First-principles data

Within LAK on r2SCAN geometries, an In atom (bonded to 5 O; 3.59 Å from the defect) at an O vacancy holding two H (charge 0; as two H on metals; the missing O was bonded to 3 In and 1 Zn; nearest metals In at 2.0 Å, In at 2.5 Å, Zn at 2.5 Å, In at 2.7 Å and In at 2.8 Å) in amorphous In-Ga-Zn oxide (In:Ga:Zn = 5:1:3) (remark: such values missed their lab check, which had only other elements; a learned potential made the glass; includes a lasting rearrangement of the glass) is found to have an indium-115 quadrupolar coupling C_Q of -73 MHz.
Within ωB97M-V//ωB97X-D3(BJ), gaseous Mo(PhEt) (name: (ethylbenzene)molybdenum) is found to have a Mo(4d) character of the hole left by vertical ionisation of 92 % and an rms radius of the hole orbital for vertical ionization of 1.4 Å.